Simulation summary

6H hexagonal perovskite MoCr2Ba3O9 by r2SCAN+U → calculated electronic band gap 1.56 eV
Sn2ZnBeAs4 (I-4, tetragonal) by DD-RSH-CAM with spin-orbit coupling → calculated electronic band gap 1.11 eV
ordered K0.8Na0.2Cl (R-3m, rhombohedral) by hybrid DFT (HSE06) → calculated electronic band gap 6.52 eV
Ti5MgN6 (C2/m, monoclinic) by DFT (r2SCAN) → calculated electronic band gap 0.00 eV